At the PBEsol level, Ge₁₃C (Imm2) shows an electronic DOS in a window of about ±0.4 eV centered on the Fermi energy of 0.081 states/eV per atom.